First-principles data

At the HSE06 (relaxed in HSE06) level, interstitial O in amorphous InGaZnO4 (at a site where it rests at charge 0 as a peroxide ion, with O bonded to In at 2.16 Å, In at 2.40 Å, and O bonded to Ga at 1.86 Å, In at 2.24 Å) (remark: a learned potential made the glass; not checked against measurements, and a related check on crystals missed; the RPA puts such levels lower in energy; one site in one model) shows a (2−/0) thermodynamic transition level below the conduction band edge of 1.31 eV.